Crystal  Symmetry  System  Functional  Mean outward shift of the defect site's first shell of neighbours [Å]  Largest shift of a host atom [Å]
Ti5Hf2C2N5  C2/m  neutral Hf-on-Ti antisite defect (site 1 of 3), 42-atom simulation cell  r2SCAN  0.035  0.045